r²SCAN gives Fe4Co8InGa3 (space group Pm-3m) a density of states within about 0.4 eV of the Fermi level of 0.528 states/eV per atom, a spin polarisation near the Fermi level of -26.10 %, a largest spin moment on one atom of 2.968 μB and an energy of mixing from FeCo2Ga and FeCo2In in the Fm-3m structure of 11.57 meV/atom.
r²SCAN predicts that a neutral P monovacancy (site 1 of 4) in Ta3NbP4 (space group #25) (32-atom cell) has a density of states within about 0.4 eV of the Fermi level of 0.275 states/eV per atom.
PBEsol predicts that neutral interstitial Mg in MgSc2RuC (space group #123) (30-atom cell) has a density of states within about 0.4 eV of the Fermi level of 0.485 states/eV per atom.
HISS predicts that W substituting for Cr in CrPt2Ni (space group P4/mmm) (12.5% W) (remark: doubtful: the cell isn't fully relaxed) has a density of states within about 0.4 eV of the Fermi level of 0.358 states/eV per atom, a spin polarisation near the Fermi level of 34.20 %, a net spin moment of the cell of 32.9 μB and a largest spin moment on one atom of 3.690 μB.
PBEsol gives Ag2Cu2Al (space group #156) a density of states within about 0.4 eV of the Fermi level of 0.293 states/eV per atom, a shear modulus (Hill average) of 47.37 GPa, a Young's modulus (Hill average) of 126.4 GPa, an elastic constant C11 of 188.5 GPa, an elastic constant C12 of 105.2 GPa and an elastic constant C13 of 85.37 GPa.
LDA predicts that a neutral Zn monovacancy (14-fold site) in TaCu2Zn3 (space group #123) (24-atom cell) has a density of states within about 0.4 eV of the Fermi level of 0.391 states/eV per atom.
PBEsol predicts that Si substituting for Bi in CaAuBi (space group #36) (1 in 8) has a density of states within about 0.4 eV of the Fermi level of 0.149 states/eV per atom.
LDA gives Br substituting for Se in Y2TeSe (space group #160) (1 in 7) (remark: doubtful) a density of states within about 0.4 eV of the Fermi level of 0.481 states/eV per atom.
vdW-DF3-opt1 predicts that Hg substituting for Zn (next to 2 Au, 6 Mg and 2 Zn) in Mg3Au2Zn4 (space group #12) (1 in 16) has a density of states within about 0.4 eV of the Fermi level of 0.319 states/eV per atom.
r²SCAN gives SrPt2In2 (space group #11) a density of states within about 0.4 eV of the Fermi level of 0.449 states/eV per atom.
optB88-vdW predicts that a neutral W antisite on the Mo site (next to 8 Mo) in WMo8 (space group #139) (27-atom cell) has a density of states within about 0.4 eV of the Fermi level of 0.650 states/eV per atom.
HSE06 gives a neutral Se monovacancy (site 2 of 4) in PtSeTe (space group #156) (36-atom cell) a density of states within about 0.4 eV of the Fermi level of 0.305 states/eV per atom.
HSE06 predicts that Cd substituting for Zn (site 1 of 2) in Zn (space group R-3m) (3.7% Cd) (remark: doubtful: the result may owe much to the strain of another method's geometry) has a density of states within about 0.4 eV of the Fermi level of 0.184 states/eV per atom.
BEEF-vdW predicts that Ta2Nb3Ni (space group R-3m) has a density of states within about 0.4 eV of the Fermi level of 1.048 states/eV per atom.
LDA gives a neutral Sn antisite on the Si site in Zr5Sn3Si (space group #193) (36-atom cell) a density of states within about 0.4 eV of the Fermi level of 0.599 states/eV per atom.
HSE06 predicts that a neutral Au monovacancy (next to 8 Au and 4 Zn) in Au5Ag4Zn4 (space group #2) (26-atom cell) has a density of states within about 0.4 eV of the Fermi level of 0.271 states/eV per atom.
vdW-DF2 gives Mn2Co3Si (space group #65) a density of states within about 0.4 eV of the Fermi level of 0.545 states/eV per atom, a spin polarisation near the Fermi level of 73.20 % and a largest spin moment on one atom of 3.063 μB.
r²SCAN+rVV10 predicts that Cu substituting for Al (site 3 of 3) in ZrGa2-type TiAl2 (1 in 24) has a density of states within about 0.4 eV of the Fermi level of 0.471 states/eV per atom.
r²SCAN predicts that a neutral Ir monovacancy (next to 12 Ir) in VIr7 (space group #225) (32-atom cell) has a density of states within about 0.4 eV of the Fermi level of 0.771 states/eV per atom.
r²SCAN gives Pb substituting for In (site 1 of 2) in Ca2In3 (space group #43) (1 in 18) a density of states within about 0.4 eV of the Fermi level of 0.402 states/eV per atom.
PBEsol predicts that S substituting for Se (next to 4 Ca and 2 Y) in CaYSe2 (space group #123) (12.5% S) has a density of states within about 0.4 eV of the Fermi level of 0.313 states/eV per atom.
r²SCAN+D4 gives a neutral Si antisite on the Cu site (next to 6 Cu and 6 Si) in Cu3Si2 (space group #166) (35-atom cell) a density of states within about 0.4 eV of the Fermi level of 0.255 states/eV per atom.
PBEsol predicts that a neutral Fe monovacancy (site 2 of 2) in Rb4Fe2S5 (space group #2) (44-atom cell) (remark: not the ground state) has a density of states within about 0.4 eV of the Fermi level of 0.437 states/eV per atom, a spin polarisation near the Fermi level of 24.75 %, a net spin moment of the cell of 21.98 μB and a largest spin moment on one atom of 2.869 μB.
r²SCAN gives Y substituting for Ba (site 1 of 2) in Ba3ScIr2O9 (space group #164) (1 in 6) a density of states within about 0.4 eV of the Fermi level of 0.353 states/eV per atom, a spin polarisation near the Fermi level of -67.54 %, a net spin moment of the cell of 5 μB and a largest spin moment on one atom of 0.921 μB.